DFT results

| Compound | Case | Theory | Remark | Isotropic component of the ¹⁷O hyperfine tensor [MHz] | Oxygen-17 principal hyperfine parameter A of smallest magnitude [MHz] | Intermediate-magnitude principal value of the ¹⁷O hyperfine tensor [MHz] | Oxygen-17 principal hyperfine parameter A of largest magnitude [MHz] |
|---|---|---|---|---|---|---|---|
| low-density amorphous InGaZnO$_4$ (4.75 g/cm³) | O atom (neighbours Zn at 1.94 Å (which has 4 O), Ga at 1.95 Å (4 O), In at 2.13 Å (5 O), In at 2.44 Å (5 O); 2.93 Å from the defect) at an O vacancy (charge +1; the missing O was bonded to 1 In and 3 Zn; nearest metals In at 2.1 Å, Zn at 2.1 Å, Zn at 2.4 Å, Zn at 3.0 Å and Zn at 3.1 Å) | HSE06 on r²SCAN geometries | not checked against measurements; a learned potential made the glass; it may ionize in a larger cell; this form is never the stable one in HSE06 | -82.8 | -76.7 | -77.2 | -94.6 |
| amorphous oxide of Ga and Zn in the atomic ratio 2:1 | O atom (neighbours Ga at 1.84 Å (which has 5 O), Ga at 1.84 Å (3 O), Zn at 2.00 Å (4 O); 2.93 Å from the defect) at an O vacancy (charge +1; the missing O was bonded to 2 Ga and 1 Zn; nearest metals Ga at 1.4 Å, Ga at 1.8 Å, Zn at 2.6 Å, Ga at 3.5 Å and Zn at 3.6 Å) | DFT-r2SCAN | not checked against measurements; a learned potential made the glass; this form is never the stable one in HSE06 | -57.1 | -46.6 | -47.1 | -77.6 |
| amorphous 1:1:4 indium-gallium-zinc oxide | O atom (neighbours Zn at 1.93 Å (which has 3 O), Zn at 1.94 Å (4 O), Zn at 1.98 Å (4 O), Zn at 2.00 Å (5 O); H at 2.22 Å; 2.22 Å from the defect) at an O vacancy holding two H (charge +1; as two H on metals; the missing O was bonded to 1 In and 3 Zn; nearest metals Zn at 1.8 Å, Zn at 1.9 Å, Zn at 2.1 Å, In at 2.6 Å and Ga at 3.2 Å) | DFT-r2SCAN | a learned potential made the glass; this form is never the stable one in HSE06 | -39.0 | -12.0 | -12.0 | -94.0 |
| amorphous oxide of In and Ga in the atomic ratio 1:1 | O atom (neighbours Ga at 1.83 Å (which has 3 O), In at 2.35 Å (7 O), In at 2.38 Å (7 O), In at 2.45 Å (6 O); 2.94 Å from the defect) at an O vacancy (charge +1; the missing O was bonded to 1 In and 2 Ga; nearest metals Ga at 1.7 Å, Ga at 1.8 Å, In at 2.5 Å, In at 3.5 Å and In at 3.8 Å) | HSE06 on r²SCAN geometries | not checked against measurements; a learned potential made the glass; this form is never the stable one in HSE06 | -36.2 | -14.2 | -14.4 | -80.0 |
| amorphous Ga-Zn oxide (Ga:Zn = 5:1) | O atom (neighbours Ga at 1.87 Å (which has 4 O), Ga at 1.87 Å (4 O), Ga at 1.89 Å (4 O); 2.83 Å from the defect) at an O vacancy holding one H (charge 0; as H on metal; the missing O was bonded to 3 Ga; nearest metals Ga at 1.7 Å, Ga at 1.8 Å, Ga at 2.0 Å, Ga at 3.2 Å and Ga at 3.5 Å) | DFT-r2SCAN | not checked against measurements; a learned potential made the glass; this form is never the stable one in HSE06 | -76.2 | -68.1 | -68.6 | -91.9 |
| amorphous 2:1:3 indium-gallium-zinc oxide | O atom (neighbours Zn at 1.99 Å (which has 4 O), In at 2.17 Å (5 O), In at 2.17 Å (6 O), In at 2.22 Å (4 O); 2.69 Å from the defect) at an O vacancy holding one H (charge 0; as H on metal; the missing O was bonded to 3 In and 1 Zn; nearest metals In at 2.0 Å, In at 2.1 Å, Zn at 2.4 Å, Zn at 3.2 Å and Zn at 3.2 Å) | LAK on r²SCAN geometries | not checked against measurements; a learned potential made the glass; it may ionize in a larger cell; this form is never the stable one in HSE06 | -95.0 | -84.0 | -84.0 | -118 |
| amorphous 1:1:2 indium-gallium-zinc oxide | O atom (neighbours Ga at 1.82 Å (which has 4 O), Ga at 1.85 Å (3 O), Zn at 1.97 Å (4 O); 3.39 Å from the defect) at an O vacancy (charge +1; the missing O was bonded to 2 Ga and 1 Zn; nearest metals Ga at 1.9 Å, Zn at 2.6 Å, Ga at 2.9 Å, Zn at 3.1 Å and Zn at 3.2 Å) | DFT-r2SCAN | not checked against measurements; a learned potential made the glass; this form is never the stable one in HSE06 | -68.4 | -56.7 | -57.1 | -91.4 |
| amorphous In-Ga-Zn oxide (In:Ga:Zn = 1:2:1) | O atom (neighbours Zn at 1.99 Å (which has 5 O), In at 2.07 Å (5 O), In at 2.10 Å (6 O); 3.23 Å from the defect) at an O vacancy (charge +1; the missing O was bonded to 1 In and 2 Ga; nearest metals Ga at 1.7 Å, In at 2.0 Å, Ga at 2.4 Å, Zn at 2.7 Å and Ga at 3.6 Å) | HSE06 on r²SCAN geometries | not checked against measurements; a learned potential made the glass; this form is never the stable one in HSE06 | -26.4 | -17.7 | -18.1 | -43.3 |
| amorphous In-Ga-Zn oxide (In:Ga:Zn = 1:3:6) | O atom (neighbours Ga at 1.79 Å (which has 4 O), Zn at 1.97 Å (4 O), Zn at 1.97 Å (5 O); 2.46 Å from the defect) at interstitial H (charge 0; as H on metal; nearest metals Ga at 1.8 Å, Ga at 2.5 Å, Zn at 2.7 Å, Zn at 3.1 Å and Zn at 3.3 Å) | DFT-r2SCAN | a learned potential made the glass; this form is never the stable one in HSE06 | -9.0 | 2.6 | 2.9 | -32.3 |
| amorphous oxide of In and Zn in the atomic ratio 1:2 | O atom (neighbours Zn at 1.96 Å (which has 4 O), In at 2.13 Å (5 O), Zn at 2.18 Å (5 O), In at 2.20 Å (5 O); 2.79 Å from the defect) at an O vacancy (charge +1; the missing O was bonded to 3 In and 2 Zn; nearest metals Zn at 1.8 Å, In at 2.2 Å, In at 2.4 Å, Zn at 2.5 Å and In at 2.7 Å) | HSE06 on r²SCAN geometries | not checked against measurements; a learned potential made the glass; it may ionize in a larger cell; this form is never the stable one in HSE06 | -50.7 | -43.3 | -43.9 | -65.0 |
| amorphous In-Ga-Zn oxide (In:Ga:Zn = 3:2:1) | O atom (neighbours Ga at 1.80 Å (which has 3 O), Ga at 1.88 Å (5 O), Zn at 2.05 Å (4 O); 1.83 Å from the defect) at an O vacancy (charge +1; the missing O was bonded to 1 In, 1 Ga and 1 Zn; nearest metals Zn at 2.1 Å, In at 2.4 Å, Ga at 2.4 Å, Ga at 2.6 Å and Zn at 3.2 Å) | LAK on r²SCAN geometries | not checked against measurements; a learned potential made the glass; this form is never the stable one in HSE06 | -42.1 | -29.4 | -29.5 | -67.4 |
| amorphous oxide of Ga and Zn in the atomic ratio 1:2 | O atom (neighbours Zn at 1.90 Å (which has 3 O), Zn at 1.97 Å (4 O), Ga at 2.07 Å (4 O), Zn at 2.11 Å (4 O); 2.58 Å from the defect) at an O vacancy (charge +1; the missing O was bonded to 1 Ga and 3 Zn; nearest metals Ga at 2.0 Å, Zn at 2.1 Å, Zn at 2.3 Å, Zn at 2.4 Å and Zn at 3.5 Å) | HSE06 on r²SCAN geometries | not checked against measurements; a learned potential made the glass; this form is never the stable one in HSE06 | -100 | -90.0 | -90.0 | -119 |
| amorphous oxide of In and Zn in the atomic ratio 1:5 | O atom (neighbours Zn at 1.87 Å (which has 3 O), Zn at 1.93 Å (3 O), Zn at 2.00 Å (4 O); 3.11 Å from the defect) at an O vacancy (charge +1; the missing O was bonded to 4 Zn; nearest metals Zn at 1.9 Å, Zn at 1.9 Å, Zn at 2.0 Å, Zn at 2.1 Å and Zn at 3.5 Å) | DFT-r2SCAN | not checked against measurements; a learned potential made the glass; it may ionize in a larger cell; this form is never the stable one in HSE06 | -58.0 | -47.7 | -48.0 | -78.3 |
| amorphous In-Ga-Zn oxide (In:Ga:Zn = 4:1:1) | O atom (neighbours In at 2.11 Å (which has 4 O), In at 2.11 Å (5 O), In at 2.24 Å (5 O); 2.19 Å from the defect) at an O vacancy holding one H (charge 0; as H on metal; the missing O was bonded to 2 In, 1 Ga and 1 Zn; nearest metals Zn at 1.9 Å, In at 1.9 Å, Zn at 2.7 Å, In at 2.7 Å and In at 3.5 Å) | HSE06 on r²SCAN geometries | not checked against measurements; a learned potential made the glass; it may ionize in a larger cell; this form is never the stable one in HSE06 | -58.8 | -39.2 | -39.8 | -97.4 |
| amorphous Ga2O3 | O atom (neighbours Ga at 1.90 Å (which has 4 O), Ga at 1.91 Å (4 O), Ga at 2.00 Å (5 O); 2.62 Å from the defect) at an O vacancy (charge +1; the missing O was bonded to 3 Ga; nearest metals Ga at 1.8 Å, Ga at 1.8 Å, Ga at 1.9 Å, Ga at 3.4 Å and Ga at 3.5 Å) | DFT-r2SCAN | not checked against measurements; a learned potential made the glass; this form is never the stable one in HSE06 | -73.0 | -59.0 | -60.0 | -100 |
| amorphous 1:4:1 indium-gallium-zinc oxide | O atom (neighbours Ga at 1.88 Å (which has 4 O), Ga at 2.00 Å (5 O), Ga at 2.14 Å (6 O); 2.95 Å from the defect) at an O vacancy (charge +1; the missing O was bonded to 1 In and 1 Ga; nearest metals Ga at 1.9 Å, In at 1.9 Å, Ga at 2.7 Å, Zn at 3.0 Å and Ga at 3.6 Å) | HSE06 on r²SCAN geometries | not checked against measurements; a learned potential made the glass; this form is never the stable one in HSE06 | -27.5 | -19.9 | -20.1 | -42.3 |
| amorphous oxide of Ga and Zn in the atomic ratio 1:1 | O atom (neighbours Ga at 1.84 Å (which has 3 O), Ga at 1.86 Å (4 O), Zn at 2.14 Å (4 O); 1.97 Å from the defect) at an O vacancy (charge +1; the missing O was bonded to 2 Ga and 1 Zn; nearest metals Ga at 1.5 Å, Ga at 2.0 Å, Zn at 2.1 Å, Ga at 3.3 Å and Ga at 3.4 Å) | LAK on r²SCAN geometries | not checked against measurements; a learned potential made the glass; this form is never the stable one in HSE06 | -32.3 | -21.1 | -21.6 | -54.1 |
| amorphous 1:3:2 indium-gallium-zinc oxide | O atom (neighbours Ga at 1.85 Å (which has 4 O), Ga at 1.87 Å (3 O), In at 2.19 Å (5 O); 2.65 Å from the defect) at an O vacancy (charge +1; the missing O was bonded to 3 In and 1 Ga; nearest metals Ga at 1.8 Å, In at 2.4 Å, In at 2.5 Å, In at 2.6 Å and Zn at 3.0 Å) | HSE06 on r²SCAN geometries | not checked against measurements; a learned potential made the glass; this form is never the stable one in HSE06 | -66.4 | -57.3 | -57.5 | -84.4 |
| amorphous oxide of In and Ga in the atomic ratio 3:1 | O atom (neighbours In at 2.11 Å (which has 5 O), In at 2.17 Å (5 O), In at 2.28 Å (5 O), In at 2.33 Å (5 O); 2.75 Å from the defect) at an O vacancy (charge +1; the missing O was bonded to 4 In; nearest metals In at 2.0 Å, In at 2.2 Å, In at 2.3 Å, In at 3.0 Å and Ga at 3.2 Å) | DFT-r2SCAN | not checked against measurements; a learned potential made the glass; it may ionize in a larger cell; this form is never the stable one in HSE06 | -68.9 | -60.2 | -60.3 | -86.2 |
| amorphous In-Ga-Zn oxide (In:Ga:Zn = 2:1:1) | O atom (neighbours In at 2.17 Å (which has 5 O), In at 2.22 Å (6 O), In at 2.27 Å (6 O), In at 2.28 Å (6 O); 4.55 Å from the defect) at an O vacancy holding one H (charge 0; as H on metal; the missing O was bonded to 1 In, 1 Ga and 1 Zn; nearest metals Zn at 2.0 Å, Ga at 2.2 Å, In at 2.2 Å, Ga at 3.0 Å and Zn at 3.5 Å) | HSE06 on r²SCAN geometries | not checked against measurements; a learned potential made the glass; the structure isn't a minimum in HSE06; it may ionize in a larger cell; this form is never the stable one in HSE06 | -29.6 | -23.5 | -23.7 | -41.7 |
| amorphous oxide of In and Ga in the atomic ratio 1:2 | O atom (neighbours Ga at 1.89 Å (which has 3 O), In at 2.12 Å (5 O), In at 2.31 Å (5 O), In at 2.38 Å (6 O); 3.38 Å from the defect) at an O vacancy (charge +1; the missing O was bonded to 3 Ga; nearest metals Ga at 1.8 Å, Ga at 2.0 Å, Ga at 2.2 Å, In at 3.3 Å and Ga at 3.4 Å) | LAK on r²SCAN geometries | not checked against measurements; a learned potential made the glass; this form is never the stable one in HSE06 | -56.2 | -41.9 | -42.4 | -84.4 |